| Formula | Space group | Method | DOS within ~0.4 eV of EF [states/eV per atom] |
|---|---|---|---|
| Sc2Rh5P2 | P4/mmm, No. 123 | LAK | 0.481 |